HSE06 hybrid DFT gives a (11-20) slab of HgGaSbTe in #160 (4.4 Å film) an ionization potential of 5.47 eV.

HISS gives a (100) slab of Mg2HfGa5 in #139 (4.0 Å film) a work function of 4.03 eV.

HSE06 hybrid DFT predicts that Cu substituting for Pd in Ca2PdH4 in I4/mmm (1 in 5) has a computed widest gap near the Fermi level of 0.797 eV and a computed gap between filled and empty levels of 0.000 eV.

r2SCAN+D3(BJ) predicts that Hf-site vanadium (site 1 of 3) in Hf3SnO8 in #3 (1 in 6) has a net spin moment of the cell of 1 μB and a largest spin moment on one atom of 0.840 μB.

r2SCAN meta-GGA predicts that a (100) slab of Ag4Cu3 in #107 (7.1 Å film) (remark: doubtful) has a density of states within about 0.2 eV of the Fermi level of 0.304 states/eV per atom.

GAM gives the (010) surface of K3Na2I5 in Immm (6.8 Å film) (remark: doubtful: it includes the strain energy of another functional's geometry) a surface energy of 0.09 J/m².

DFT (PBEsol) gives a (10-10) slab of La2Ir (about 11 Å thick, with Lu for the outermost La) a mean distance to the nearest neighbour of 2.712 Å, a height between the outermost atoms of 8.675 Å and a distance from a replaced site to the nearest atom of the rest of the film of 2.639 Å.

DFT (PBEsol) gives Pb2CuO3 in Immm a density of states within about 0.4 eV of the Fermi level of 0.176 states/eV per atom.

HSE06 hybrid DFT predicts that P-site Se (site 3 of 10) in SrSi7P10 in #1 (1 in 20) has a computed widest gap near the Fermi level of 1.151 eV and a computed gap between filled and empty levels of 0.000 eV.

r2SCAN meta-GGA predicts that Ru-site Ir (6-fold site) in Sc4Ru7Ge6 in #229 (1 in 14) has a density of states within about 0.4 eV of the Fermi level of 0.676 states/eV per atom.

DFT-LDA gives a (110) slab of ScAuAgGa in #216 (6.9 Å film) (remark: doubtful: the cells may differ in a second way, such as a distortion that only some of them made, so their differences needn't come from the stated change) a density of states within about 0.2 eV of the Fermi level of 0.656 states/eV per atom.

r2SCAN meta-GGA predicts that In3Ga3Al2P8 in #16 has a lattice constant a of 5.620 Å, a lattice constant b of 5.637 Å and a lattice constant c of 11.24 Å.